ordered ZnTe0.5S0.5 (space group No. 8) by the study of doping limits (r2SCAN, against HSE06's band edges) => n-type doping limit below the conduction-band bottom 0.12 eV, p-type doping limit above the valence-band top -0.60 eV, lower doping limit -0.60 eV
Li2SnSe3 (space group No. 9) by the study of doping limits (r2SCAN+rVV10, against HSE06's band edges) => n-type doping limit below the conduction-band bottom -0.02 eV, p-type doping limit above the valence-band top 0.48 eV, higher doping limit 0.48 eV
KYGeS4 (space group No. 4) by the study of doping limits (r2SCAN, against HSE06's band edges) => n-type doping limit below the conduction-band bottom 0.997 eV
ZnInPSe (space group No. 160) by the study of doping limits (r2SCAN+rVV10, against HSE06's band edges) => n-type doping limit below the conduction-band bottom 0.26 eV, p-type doping limit above the valence-band top 0.38 eV
CuZn2GaTe4 (space group No. 121) by the study of doping limits (r2SCAN, against HSE06's band edges) => n-type doping limit below the conduction-band bottom 0.824 eV, p-type doping limit above the valence-band top 0.08 eV
Sr3Ga2N4 (space group No. 52) by the study of doping limits (r2SCAN+rVV10, against HSE06's band edges) => n-type doping limit below the conduction-band bottom -0.07 eV, p-type doping limit above the valence-band top 0.92 eV
spinel CdSc2Se4 by the study of doping limits (r2SCAN+rVV10, against HSE06's band edges) => n-type doping limit below the conduction-band bottom -0.55 eV, p-type doping limit above the valence-band top -0.17 eV
RuGa2 (space group No. 70) by the study of doping limits (r2SCAN, against HSE06's band edges) => n-type doping limit below the conduction-band bottom 0.12 eV, p-type doping limit above the valence-band top -1.07 eV, lower doping limit -1.07 eV
SrCaSn (space group No. 62) by the study of doping limits (r2SCAN, against HSE06's band edges) => n-type doping limit below the conduction-band bottom -0.75 eV, p-type doping limit above the valence-band top -0.58 eV, higher doping limit -0.58 eV
wurtzite-stannite copper zinc germanium sulfide by the study of doping limits (r2SCAN+rVV10, against HSE06's band edges) => n-type doping limit below the conduction-band bottom 0.95 eV, p-type doping limit above the valence-band top 0.16 eV
β′-arsenic tritelluride (space group No. 11) by the study of doping limits (r2SCAN+rVV10, against HSE06's band edges) => n-type doping limit below the conduction-band bottom 0.28 eV, p-type doping limit above the valence-band top -0.08 eV
tricalcium tungstate (Ca3WO6) (space group No. 14) by the study of doping limits (r2SCAN, against HSE06's band edges) => n-type doping limit below the conduction-band bottom 0.27 eV, p-type doping limit above the valence-band top 1.59 eV
LiAlTe2 (space group I-42d) by the study of doping limits (r2SCAN+rVV10, against HSE06's band edges) => n-type doping limit below the conduction-band bottom 0.87 eV, p-type doping limit above the valence-band top 0.29 eV
Mg2Zn2Te3Se (space group No. 5) by the study of doping limits (r2SCAN+rVV10, against HSE06's band edges) => n-type doping limit below the conduction-band bottom 0.255 eV, p-type doping limit above the valence-band top 0.02 eV
MgZnTi2O6 (space group No. 146) by the study of doping limits (r2SCAN, against HSE06's band edges) => n-type doping limit below the conduction-band bottom 0.74 eV, p-type doping limit above the valence-band top 2.16 eV
Ba7Mo4O19 (space group No. 12) by the study of doping limits (r2SCAN, against HSE06's band edges) => n-type doping limit below the conduction-band bottom -0.23 eV
Ag2In2GeS6 (space group Cc) by the study of doping limits (r2SCAN, against HSE06's band edges) => n-type doping limit below the conduction-band bottom 0.18 eV, p-type doping limit above the valence-band top 0.70 eV
Ba3Sn2S7 (space group No. 14) by the study of doping limits (r2SCAN+rVV10, against HSE06's band edges) => n-type doping limit below the conduction-band bottom 0.92 eV
HgBeS2 (space group I-42d) by the study of doping limits (r2SCAN, against HSE06's band edges) => n-type doping limit below the conduction-band bottom 0.496 eV, p-type doping limit above the valence-band top 0.06 eV
NdH2Cl (space group No. 166) by the study of doping limits (r2SCAN+rVV10, against HSE06's band edges) => n-type doping limit below the conduction-band bottom 0.14 eV, p-type doping limit above the valence-band top 0.63 eV, lower doping limit 0.14 eV
Cu2ZnSiTe4 (space group I-42m) by the study of doping limits (r2SCAN, against HSE06's band edges) => n-type doping limit below the conduction-band bottom 0.66 eV, p-type doping limit above the valence-band top -0.10 eV
DyBi2O4Br (space group No. 123) by the study of doping limits (r2SCAN, against HSE06's band edges) => n-type doping limit below the conduction-band bottom -0.67 eV, p-type doping limit above the valence-band top 0.73 eV
sodium cuprate(III) (NaCuO2) (space group No. 12) by the study of doping limits (r2SCAN, against HSE06's band edges) => n-type doping limit below the conduction-band bottom -1.19 eV, p-type doping limit above the valence-band top 0.27 eV
pyrostilpnite (silver thioantimonite) by the study of doping limits (r2SCAN+rVV10, against HSE06's band edges) => n-type doping limit below the conduction-band bottom 0.81 eV, p-type doping limit above the valence-band top 0.17 eV, lower doping limit 0.17 eV
CaAl2Ge2O8 (space group No. 147) by the study of doping limits (r2SCAN, against HSE06's band edges) => n-type doping limit below the conduction-band bottom 1.14 eV, p-type doping limit above the valence-band top 2.08 eV
scheelite-type hafnium germanate by the study of doping limits (r2SCAN, against HSE06's band edges) => n-type doping limit below the conduction-band bottom 1.31 eV, p-type doping limit above the valence-band top 1.14 eV, lower doping limit 1.14 eV
CuCd2InSe4 (space group No. 121) by the study of doping limits (r2SCAN, against HSE06's band edges) => n-type doping limit below the conduction-band bottom -0.275 eV, p-type doping limit above the valence-band top 0.43 eV
zircon-type lutetium phosphate (space group No. 141) by the study of doping limits (r2SCAN, against HSE06's band edges) => n-type doping limit below the conduction-band bottom 1.88 eV, p-type doping limit above the valence-band top 0.57 eV
CdIn4P4S (space group R3m) by the study of doping limits (r2SCAN, against HSE06's band edges) => n-type doping limit below the conduction-band bottom -0.20 eV, p-type doping limit above the valence-band top 0.38 eV, lower doping limit -0.20 eV
Zn2Sn2SbAs3 (space group No. 5) by the study of doping limits (r2SCAN+rVV10, against HSE06's band edges) => n-type doping limit below the conduction-band bottom -0.17 eV, p-type doping limit above the valence-band top -0.35 eV
Cu2ZnGeSe2S2 (space group No. 5) by the study of doping limits (r2SCAN, against HSE06's band edges) => n-type doping limit below the conduction-band bottom 0.58 eV, p-type doping limit above the valence-band top 0.11 eV
Rb2In4O7 (space group No. 162) by the study of doping limits (r2SCAN, against HSE06's band edges) => n-type doping limit below the conduction-band bottom -0.24 eV, p-type doping limit above the valence-band top 1.04 eV